Calculated properties

At the DFT-r2SCAN level, Ca<sub>2</sub>Ru<sub>7</sub>B<sub>8</sub> (calcium ruthenium boride) (space group P4<sub>2</sub>/m, No. 84) shows a V<sub>zz</sub>(Ca) of 3.54 ×10²¹ V/m², a η of the EFG at Ca of 0.36, an absolute value of eQV_zz/h at the calcium nucleus of 3.50 MHz and a highest NQR transition frequency for Ca of 0.739 MHz.
At the r2SCAN+U level, Rb<sub>2</sub>KVF<sub>6</sub> (rubidium potassium vanadium fluoride) (space group C2/m, No. 12) shows a V<sub>zz</sub>(Rb) of -1.24 ×10²¹ V/m², a η of the EFG at Rb of 0.84, an absolute value of eQV_zz/h at the rubidium nucleus of 4.01 MHz, a highest NQR transition frequency for Rb of 2.23 MHz, a V<sub>zz</sub>(K) of -0.66 ×10²¹ V/m² and a η of the EFG at K of 0.79.
At the r2SCAN+rVV10 level, NaHgAuSe<sub>2</sub> (sodium mercury gold selenide) (space group Pccm, No. 49) shows a V<sub>zz</sub>(Na) of -0.27 ×10²¹ V/m², a η of the EFG at Na of 0.93, an absolute value of eQV_zz/h at the sodium nucleus of 0.667 MHz, a highest NQR transition frequency for Na of 0.378 MHz, a V<sub>zz</sub>(Se) of -7.77 ×10²¹ V/m² and a η of the EFG at Se of 0.89.
At the r2SCAN+rVV10 level, Cs<sub>2</sub>KHgCl<sub>5</sub> (cesium potassium mercury chloride) (space group Cmc2<sub>1</sub>, No. 36) shows a V<sub>zz</sub>(K) of 1.70 ×10²¹ V/m², a η of the EFG at K of 0.61, an absolute value of eQV_zz/h at the potassium nucleus of 2.48 MHz and a highest NQR transition frequency for K of 1.31 MHz.
At the DFT-r2SCAN level, the Ba-Sn-Bi compound Ba<sub>5</sub>Sn<sub>2</sub>Bi (space group I4/mcm, No. 140) shows a V<sub>zz</sub>(Sn) of 21.9 ×10²¹ V/m², a η of the EFG at Sn of 0.18, a V<sub>zz</sub>(Bi) of 11.2 ×10²¹ V/m², a η of the EFG at Bi of 0.00, an absolute value of eQV_zz/h at the bismuth nucleus of 114 MHz and a highest NQR transition frequency for Bi of 19.0 MHz.
At the DFT-r2SCAN level, Y<sub>3</sub>Cu<sub>4</sub>Ge<sub>4</sub> (yttrium copper germanide) (space group Immm, No. 71) shows a V<sub>zz</sub>(Cu) of -1.75 ×10²¹ V/m², a η of the EFG at Cu of 0.67, an absolute value of eQV_zz/h at the copper nucleus of 9.33 MHz and a highest NQR transition frequency for Cu of 5.01 MHz.
According to DFT-r2SCAN, LiSb4F13 (space group I-4) has a V<sub>zz</sub>(Li) of -0.09 ×10²¹ V/m², a η of the EFG at Li of 0.00, an absolute value of eQV_zz/h at the lithium nucleus of 0.087 MHz, a highest NQR transition frequency for Li of 0.044 MHz, a V<sub>zz</sub>(Sb) of -34.5 ×10²¹ V/m² and a η of the EFG at Sb of 0.16.
At the DFT-r2SCAN level, CrB-type HfAl (space group Cmcm) shows a V<sub>zz</sub>(Hf) of -22.5 ×10²¹ V/m², a η of the EFG at Hf of 0.45, an absolute value of eQV_zz/h at the hafnium nucleus of 1829 MHz, a highest NQR transition frequency for Hf of 384 MHz, a V<sub>zz</sub>(Al) of 2.05 ×10²¹ V/m² and a η of the EFG at Al of 0.26.
At the DFT-r2SCAN level, the Ti-Mn-Cu compound Ti<sub>8</sub>MnCu<sub>3</sub> (space group P4/mmm, No. 123) shows a V<sub>zz</sub>(Mn) of -0.06 ×10²¹ V/m², a η of the EFG at Mn of 0.00, an absolute value of eQV_zz/h at the manganese nucleus of 0.490 MHz and a highest NQR transition frequency for Mn of 0.147 MHz.
According to DFT-r2SCAN, ordered YAs<sub>0.5</sub>P<sub>0.5</sub> (space group P4/mmm, No. 123) has a V<sub>zz</sub>(As) of -0.13 ×10²¹ V/m², a η of the EFG at As of 0.00, an absolute value of eQV_zz/h at the arsenic nucleus of 0.965 MHz, a highest NQR transition frequency for As of 0.483 MHz, a V<sub>zz</sub>(P) of 0.05 ×10²¹ V/m² and a η of the EFG at P of 0.00.
At the DFT-r2SCAN level, Ti4NiSi4 (space group Pnma) shows a V<sub>zz</sub>(Ni) of -2.53 ×10²¹ V/m², a η of the EFG at Ni of 0.38, an absolute value of eQV_zz/h at the nickel nucleus of 9.91 MHz and a highest NQR transition frequency for Ni of 5.07 MHz.
At the DFT-r2SCAN level, Y2MgAu4In (space group P4/mmm) shows a V<sub>zz</sub>(Mg) of -0.04 ×10²¹ V/m², a V<sub>zz</sub>(In) of 1.26 ×10²¹ V/m², a η of the EFG at In of 0.00, an absolute value of eQV_zz/h at the indium nucleus of 23.4 MHz and a highest NQR transition frequency for In of 3.91 MHz.
According to r2SCAN+U, LaCu<sub>3</sub>Pd<sub>4</sub>O<sub>12</sub> (lanthanum copper palladium oxide) (space group Im-3, No. 204) has a V<sub>zz</sub>(La) of 0.00 ×10²¹ V/m², a V<sub>zz</sub>(Cu) of -8.05 ×10²¹ V/m², a η of the EFG at Cu of 0.30, an absolute value of eQV_zz/h at the copper nucleus of 42.8 MHz, a highest NQR transition frequency for Cu of 21.7 MHz and a V<sub>zz</sub>(O) of -13.9 ×10²¹ V/m².
At the DFT-r2SCAN level, the Y-Mg-In compound Y<sub>8</sub>Mg<sub>2</sub>In (space group C2/m, No. 12) shows a V<sub>zz</sub>(Mg) of 0.37 ×10²¹ V/m², a η of the EFG at Mg of 0.40, an absolute value of eQV_zz/h at the magnesium nucleus of 1.76 MHz, a highest NQR transition frequency for Mg of 0.512 MHz, a V<sub>zz</sub>(In) of -3.85 ×10²¹ V/m² and a η of the EFG at In of 0.33.
According to DFT-r2SCAN, AgNbTeO<sub>6</sub> (space group P-31c, No. 163) has a V<sub>zz</sub>(Te) of 1.01 ×10²¹ V/m², a η of the EFG at Te of 0.00, a V<sub>zz</sub>(O) of 8.81 ×10²¹ V/m², a η of the EFG at O of 0.40, an absolute value of eQV_zz/h at the oxygen nucleus of 5.46 MHz and a highest NQR transition frequency for O of 1.59 MHz.
According to DFT-r2SCAN, Ga<sub>2</sub>SeS<sub>2</sub> (space group Imm2, No. 44) has a V<sub>zz</sub>(Ga) of -5.25 ×10²¹ V/m², a η of the EFG at Ga of 0.19, an absolute value of eQV_zz/h at the gallium nucleus of 21.7 MHz, a highest NQR transition frequency for Ga of 10.9 MHz, a V<sub>zz</sub>(Se) of -38.2 ×10²¹ V/m² and a η of the EFG at Se of 0.41.